## HfTiGe$_2$Si$_2$ (space group F222, no. 22)
DFT-r2SCAN results
DOS within ~0.2 eV of E$_F$: 0.319 states/eV per atom
Voigt–Reuss–Hill shear modulus: 101.3 GPa
E$_{VRH}$: 242.0 GPa
direction-averaged Drude plasma frequency: 5.404 eV
ρ × λ (directional average): 12.99 10⁻¹⁶ Ω m²
Poisson's ratio ν$_H$ in the Hill approximation: 0.195

## AgCuSn2 (space group P-3m1)
MACE-MPA-0 (machine-learned potential) results
Voigt–Reuss–Hill shear modulus: 18.10 GPa
E$_{VRH}$: 49.07 GPa
second-order elastic constant C$_{11}$: 78.05 GPa
second-order elastic constant C$_{12}$: 51.82 GPa
second-order elastic constant C$_{13}$: 39.38 GPa
second-order elastic constant C$_{33}$: 92.49 GPa